Simulation summary

Formula & Space group & System & Functional & Remark & Formation energy E_f [eV] \\
\hline
Al4CuInO8 & F-43m & neutral Al vacancy, 28-atom simulation cell, with respect to the elemental phases & DFT-PBEsol & - & 7.57 \\
HfSbTi & P4/nmm & neutral Ti vacancy, 24-atom simulation cell, with respect to the elemental phases & DFT-PBEsol & - & 1.52 \\
K2SbTe4Y & P2/m & neutral Y on the Sb site, 32-atom simulation cell, with respect to the elemental phases & BLYP & doubtful: it includes the strain energy of another functional's geometry & -4.00 \\
AgAsRb2S4 & P-1 & neutral Rb vacancy (8-fold site), 32-atom simulation cell, with respect to the elemental phases & r²SCAN-L & doubtful: it includes the strain energy of another functional's geometry & 3.61 \\
Al6CaCu6 & C2/m & neutral Al vacancy (site 2 of 3), 26-atom simulation cell, with respect to the elemental phases & r²SCAN+D3(BJ)-ATM & - & 2.04 \\
ScTi2Al4 & I4/mmm & neutral Sc interstitial, 28-atom cell, from the pure elements & DFT-PBEsol & - & 2.13 \\
Ge3Nb2Si5W2 & Pmm2 & neutral Nb vacancy (next to 2 Ge and 8 Si), 24-atom simulation cell, with respect to the elemental phases & PET-OMat-S (machine-learned potential) & - & 3.84 \\
AlNNbTi & P-6m2 & neutral Nb on the Al site (next to 6 Al and 6 Nb), 32-atom simulation cell, with respect to the elemental phases & hybrid DFT (HSE06) & doubtful: it includes the strain energy of another functional's geometry & 0.90 \\
Bi2Pd9Pt & P4/mmm & neutral Pd vacancy (site 3 of 4), 24-atom simulation cell, with respect to the elemental phases & SCAN+rVV10 & doubtful: it includes the strain energy of another functional's geometry & 0.66 \\
PbSe3 & Pnma & neutral Pb vacancy, 32-atom cell, Pb-rich & DFT (LDA) & doubtful: it includes the strain energy of another functional's geometry & 2.07 \\
Zn8SSe7 & P3m1 & neutral Zn vacancy (site 1 of 8), 48-atom cell, from the pure elements & DFT (r2SCAN) & - & 3.78 \\
Mg2Zn4SeTe5 & P3m1 & neutral Zn-on-Te antisite (site 5 of 5), 36-atom cell, from the pure elements & hybrid DFT (HSE06) & doubtful: it includes the strain energy of another functional's geometry & 4.21 \\
CsH5O8P2 & P-1 & neutral O vacancy (site 8 of 8), 32-atom simulation cell, with respect to the elemental phases & hybrid DFT (HSE06) & - & 3.24 \\
CrV4 & R-3m & neutral Cr vacancy, 35-atom supercell, V-rich conditions & r²SCAN+rVV10 & - & 2.79 \\
double perovskite BiCs2F6Na & - & neutral interstitial H, 30-atom simulation cell, with respect to the elemental phases & MS1 & doubtful: it includes the strain energy of another functional's geometry & 2.61 \\
AgCu4In & F-43m & neutral In on the Cu site, 24-atom simulation cell, with respect to the elemental phases & DFT (LDA) & doubtful: it includes the strain energy of another functional's geometry & -0.14 \\
Nb2PdSe6 & C2/m & neutral Nb self-interstitial, 27-atom simulation cell, with respect to the elemental phases & DFT (r2SCAN) & doubtful: it includes the strain energy of another functional's geometry & 0.49 \\
Pt2S2Se4Ta & Cm & neutral Pt vacancy (next to 1 S and 5 Se), 27-atom simulation cell, with respect to the elemental phases & r²SCAN+D3(BJ) & - & 1.72 \\
HfTe2 & P-3m1 & neutral Hf vacancy, under -2.4% of biaxial strain in the (0001) plane, 27-atom cell, Hf-rich & optB88-vdW & doubtful: it includes the strain energy of another functional's geometry & 4.06 \\
Sc3Si5 & P1 & neutral interstitial H, 32-atom supercell, Si-rich conditions & DFT (LDA) & doubtful: it includes the strain energy of another functional's geometry & -0.09 \\
LaO6Y3 & R3 & neutral O vacancy (site 2 of 2), 30-atom simulation cell, with respect to the elemental phases & DFT-PBEsol & - & 6.54 \\
PSb & P-1 & neutral P on the Sb site, 36-atom supercell, P-rich conditions & r²SCAN+rVV10 & doubtful: it includes the strain energy of another functional's geometry & 0.26 \\
La2Ni4InGa3 & P-4m2 & neutral La-on-Ga antisite (4-fold site), 30-atom cell, from the pure elements & optPBE-vdW & doubtful: it includes the strain energy of another functional's geometry & 1.26 \\
AsF6H2LiO & Imma & neutral Li vacancy, 44-atom simulation cell, with respect to the elemental phases & SevenNet-0 (machine-learned potential) & - & 5.36 \\